DFT results

| crystal | case | theory | remark | potential energy V (zero for the slab at rest with the projectile far away) [eV] |
|---|---|---|---|---|
| Si(100)-(2×1):F with one F per dimer Si atom | one impact of a neutral 25 eV Kr atom, impinging normally, impact parameters 1.31 Å (Si, 2.5 Å below the top) and 0.63 Å (Si, 3.9 Å below the top), slab 0 K, at the peak-force instant for the projectile | r2SCAN+rVV10 on r2SCAN geometries | not checked against measurements; one trajectory, not a mean | 10.01 |
| rearranged form of amorphous SiO2 with F | one impact of a neutral 25 eV Xe atom, incident along the normal, aimed at a point 0.1 Å from the highest Si atom, on a line that passes 0.89 Å from F 0.8 Å above the top and 0.10 Å from Si 0.4 Å below the top, slab at 0 K, at the moment of the greatest force on the projectile | DFT-r2SCAN | not checked against measurements; one trajectory, not a mean; a learned potential made the glass | 10.80 |
| fluorinated monoclinic HfO2(-111), with 18.3 F per nm² | one impact of a neutral 25 eV Cl atom, incident along the normal, on a line that passes 1.14 Å from F 1.0 Å above the top and 1.30 Å from Hf 0.5 Å below the top, slab at 0 K, at the moment of the greatest force on the projectile | PBEsol on r2SCAN geometries | not checked against measurements; one trajectory, not a mean | 11.61 |
| free sheet of graphene | one impact of a neutral 25 eV Xe atom, normal incidence, impact parameters 1.10 Å and 1.11 Å to two topmost C atoms, T = 0 K, at maximum force on the projectile | r2SCAN+rVV10 on r2SCAN geometries | not checked against measurements; one trajectory, not a mean | 9.60 |
| Si0.5Ge0.5(100)-2×1 passivated with one hydrogen atom per dimer atom | one impact of a neutral 25 eV Ar atom, incidence normal to the surface, impact site 0.1 Å from the uppermost Si atom, passing 0.50 Å from H sitting 1.4 Å above the top and 0.10 Å from Si sitting at the top, target at 0 K, taken at the strongest force on the projectile | PBEsol on r2SCAN geometries | not checked against measurements; one trajectory, not a mean | 10.74 |
| clean TiN(100) | one impact of a neutral 50 eV Ar atom, incident along the normal, aimed at a point 0.1 Å from the highest Ti atom, on a line that passes 0.10 Å from Ti 0.2 Å below the top and 0.10 Å from N 2.2 Å below the top, slab at 0 K, at the moment of the greatest force on the projectile | DFT-r2SCAN | not checked against measurements; one trajectory, not a mean | 30.38 |
| 1L-MoS2 | one impact of a neutral 50 eV Ar atom, incident angle 55° (0° = normal), undeflected path 1.18 Å from one S and 1.53 Å from a second, both in the topmost layer, sample at 0 K, frame with the highest force on the projectile | r2SCAN+rVV10 on r2SCAN geometries | not checked against measurements; one trajectory, not a mean | 10.99 |
| hydroxylated (0001) surface of α-Al2O3, with 15.3 nm⁻² bridging OH | one impact of a neutral 50 eV Ar atom, normal incidence, impact parameter 1.44 Å to H (0.8 Å above the top) and 0.95 Å to O (at the top), slab at 0 K, at the instant of peak force on the projectile | HSE06 on r2SCAN geometries | not checked against measurements; one trajectory, not a mean | 12.52 |